Calculated properties

| formula | system | method | remark | IP [eV] |
|---|---|---|---|---|
| InS | free-standing 2D crystal, bilayer, one layer rotated by 180°, S directly above In | HSE06@PBE | - | 6.57 |
| GaTe | free-standing 2D crystal, bilayer, parallel stacking, Te above a hollow site | PBE+D3(BJ) | doubtful | 4.81 |
| BiSbSe2Te | free-standing 2D crystal | rVV10 | - | 5.81 |
| SnSSe | free-standing 2D crystal, bilayer, one layer rotated by 180°, Se directly above S | r2SCAN+D3(BJ) | doubtful | 6.59 |
| ZrSSe | free-standing 2D crystal, bilayer, one layer rotated by 180°, S directly above Zr | HSEsol | doubtful | 6.33 |
| InGaSSe | sheet, two layers, turned 180°, Se over In | PBE+rVV10L | doubtful | 6.20 |
| Sb2Se2Te | free-standing 2D crystal, 2L, θ = 180°, Se atop Se | PBE+D3(BJ) | - | 5.24 |
| WSeTe | free-standing 2D crystal | DFT (LDA) | doubtful | 4.71 |
| Bi2S3 | free-standing 2D crystal | DFT (LDA) | - | 6.58 |
| BiSbSTe2 | free-standing 2D crystal | HSE06@PBE | doubtful | 5.31 |
| GaSe | free-standing 2D crystal, bilayer, 0° twist, Se atop Ga | DFT (LDA) | - | 5.64 |
| GeBi2Te4 | free-standing 2D crystal, 2L, θ = 0°, Te aligned over a deeper Te atom | rev-vdW-DF2 | - | 5.03 |
| InTe | sheet, two layers, parallel, Te over a hollow | PBE+D3 | - | 5.03 |
| Ga2SeS | sheet, two layers, parallel, S over a hollow | r2SCAN+rVV10 | doubtful | 5.75 |
| SnS2 | free-standing 2D crystal, 2L, θ = 0°, S aligned over a deeper S atom | MS2 | - | 7.01 |
| HfSe2 | free-standing 2D crystal, bilayer, one layer rotated by 180°, Se directly above Hf | DFT (LDA) | - | 6.39 |